(10$\bar{1}$0)-oriented CuIn surface in P6/mmm, slab thickness = 10.7 Å / r²SCAN / γ$_{surf}$ 0.99 J m⁻²
(110)-oriented ZrPbO$_4$ surface in I4$_1$md, slab thickness = 4.9 Å / GGA-PBEsol / γ$_{surf}$ 1.04 J m⁻²
(010)-oriented tungsten diarsenide surface in Cmc2$_1$, slab thickness = 5.9 Å / rev-vdW-DF2 (remark: doubtful: it includes the strain energy of another functional's geometry) / γ$_{surf}$ 1.10 J m⁻²
(11$\bar{2}$0)-oriented W$_2$TiSiC$_4$ surface in P3m1, slab thickness = 8.0 Å / r2SCAN+SOC (remark: doubtful: it includes the strain energy of another functional's geometry) / γ$_{surf}$ 1.97 J m⁻²
CeN in Fm-3m, (110) surface, 7.1 Å film / optPBE-vdW / γ$_{surf}$ 1.70 J m⁻²
(110)-oriented Fr$_2$RbLuF$_6$ surface in Fm$\bar{3}$m, slab thickness = 6.8 Å / PET-MAD-S 1.6 (machine-learned potential) / γ$_{surf}$ 0.29 J m⁻²
Ti2TaZn in P4/mmm, (110) surface, 4.5 Å film / MACE-MPA-0 (machine-learned potential) / γ$_{surf}$ 1.73 J m⁻²
(10$\bar{1}$1)-oriented Ce$_2$N$_2$Se surface in P$\bar{3}$m1, slab thickness = 12.1 Å / PET-OMat-S (machine-learned potential) / γ$_{surf}$ 1.07 J m⁻²
(110)-oriented ordered PbS$_{0.6}$Se$_{0.4}$ surface in C2/m, slab thickness = 8.0 Å / r²SCAN / γ$_{surf}$ 0.38 J m⁻²
KCuCl2 in R-3m, (11-20) surface, 9.7 Å film / HISS (remark: doubtful: it includes the strain energy of another functional's geometry) / γ$_{surf}$ 0.11 J m⁻²
(110)-oriented V$_3$Cr$_5$ surface in P4/mmm, slab thickness = 10.1 Å / DFT-LDA (remark: doubtful: it includes the strain energy of another functional's geometry) / γ$_{surf}$ 3.46 J m⁻²
half-Heusler TaCoSn in F-43m, (110) surface, 6.2 Å film / GGA-PBEsol / γ$_{surf}$ 2.49 J m⁻²
HfCo6Ga5 in Cmmm, (010) surface, 18.3 Å film / GGA-PBEsol / γ$_{surf}$ 1.69 J m⁻²
(11$\bar{2}$0)-oriented KClF$_2$ surface in R$\bar{3}$m, slab thickness = 10.8 Å / HSE / γ$_{surf}$ 0.15 J m⁻²
PtPdCu2 in Fm-3m, (110) surface, 10.5 Å film / PET-OMat-S (machine-learned potential) / γ$_{surf}$ 1.51 J m⁻²
(100)-oriented SrCo$_2$PAs surface in I4mm, slab thickness = 7.6 Å / DFT-LDA (remark: doubtful: it includes the strain energy of another functional's geometry) / γ$_{surf}$ 1.33 J m⁻²
HgZn2SSe2 in Cm, (010) surface, 6.0 Å film / GGA-PBEsol / γ$_{surf}$ 0.37 J m⁻²
Ta2Cr in I4/mmm, (001) surface, 4.8 Å film / HSE (remark: doubtful: it includes the strain energy of another functional's geometry) / γ$_{surf}$ 2.73 J m⁻²
(100)-oriented Hf$_2$TiNbN$_4$ surface in I$\bar{4}$m2, slab thickness = 8.8 Å / r²SCAN / γ$_{surf}$ 1.55 J m⁻²
(11$\bar{2}$0)-oriented ScCuIn surface in P6$_3$/mmc, slab thickness = 6.7 Å / HISS (remark: doubtful: it includes the strain energy of another functional's geometry) / γ$_{surf}$ 1.48 J m⁻²
(100)-oriented AgCu$_9$ surface in C2/m, slab thickness = 16.2 Å / EAM (force field) / γ$_{surf}$ 1.50 J m⁻²
(010)-oriented Y$_2$CuTe surface in Cmcm, slab thickness = 11.2 Å / r2SCAN+SOC (remark: doubtful: it includes the strain energy of another functional's geometry) / γ$_{surf}$ 0.25 J m⁻²
Be6NiZn in R-3m, (11-20) surface, 9.2 Å film / GGA-PBEsol / γ$_{surf}$ 1.87 J m⁻²
(0001)-oriented calcium iridate surface in R$\bar{3}$, slab thickness = 19.4 Å / r²SCAN / γ$_{surf}$ 0.74 J m⁻²